Task: estimate the r²SCAN result for the Sr-Pd-Sn compound SrPdSn₃ [I4mm].
Answer: density of states within about 0.4 eV of the Fermi level 0.312 states/eV per atom